Calculations on NbWC (No. 164) with r²SCAN+SOC yield a volume of 13.2 Å³ per atom. With SevenNet-0 (machine-learned potential), we obtain for Al4YSr (No. 119) a volume of 24.7 Å³ per atom.